* IrSi64 [R-3m, No. 166], element: Ir: r2SCAN range of ¹⁹³Ir isomer shifts across sites 0.00 mm/s